Calculated properties

formula & space group & case & method & remark & result & expt. \\
\hline
Cs2LiBiBr6 & P4/mmm & - & PET-OMat-S (machine-learned potential) & - & lowest zone-center optical phonon frequency (negative if imaginary) -83.94 1/cm & - \\
tetragonal BaTiO3 & P4mm & - & PBEsol & doubtful & lowest zone-center optical phonon frequency (negative if imaginary) -102.1 1/cm & - \\
AgK$_2$Sb & Cmcm, no. 63 & - & PBE & - & lowest zone-center optical phonon frequency (negative if imaginary) 53.56 1/cm & - \\
GaAl$_3$N$_4$ & Pm-3m, no. 221 & - & PET-OMat-S (machine-learned potential) & - & lowest zone-center optical phonon frequency (negative if imaginary) 214.5 1/cm & - \\
Cs3BrI2 & I4/mmm & - & PBEsol & - & lowest zone-center optical phonon frequency (negative if imaginary) 16.00 1/cm; mean clamped-ion dielectric constant 2.800 & - \\
RbVCl3 & P63/mmc & +1.5% biaxial strain in the (0001) plane & MACE-MPA-0 (machine-learned potential) & - & lowest zone-center optical phonon frequency (negative if imaginary) 21.25 1/cm & - \\
Ga4C & Pm-3m & - & PBEsol+D3(BJ) & - & lowest zone-center optical phonon frequency (negative if imaginary) -70.45 1/cm & - \\
monoclinic VAg$_3$O$_4$ & - & (001) biaxial strain, ε = -0.75% & PBEsol & - & lowest zone-center optical phonon frequency (negative if imaginary) 41.95 1/cm & - \\
Fe$_2$Li$_2$PAs & P4mm, no. 99 & - & MACE-MPA-0 (machine-learned potential) & - & lowest zone-center optical phonon frequency (negative if imaginary) 138.4 1/cm & - \\
1T-ZrTe2 & P-3m1 & - & LDA & - & lowest zone-center optical phonon frequency (negative if imaginary) 102.5 1/cm & - \\
1T-TiTe$_2$ & P-3m1, no. 164 & at the lattice parameters of ZrTe$_2$ & LDA & - & lowest zone-center optical phonon frequency (negative if imaginary) 96.80 1/cm & - \\
α-NaAlO2 & R-3m & -0.5% uniaxial strain along [1-100] & PBE & - & lowest zone-center optical phonon frequency (negative if imaginary) 190.4 1/cm; mean clamped-ion dielectric constant 2.968; direction-averaged n(0) 1.723 & unstrained NaAlO2 (Pna21): refractive index = 1.566 (at 589 nm) \\
ZnMn$_2$Ni & P4/mmm, no. 123 & - & revPBE & - & lowest zone-center optical phonon frequency (negative if imaginary) 50.15 1/cm & - \\
TiWC & P3m1 & at 5 GPa & PBEsol & - & lowest zone-center optical phonon frequency (negative if imaginary) 190.8 1/cm & - \\
HgMgSeTe & Pmm2, no. 25 & - & PET-OMat-S (machine-learned potential) & - & lowest zone-center optical phonon frequency (negative if imaginary) 28.13 1/cm & - \\
GeSi$_5$ & Pmma, no. 51 & at 3 GPa & PBE & - & lowest zone-center optical phonon frequency (negative if imaginary) 81.00 1/cm & - \\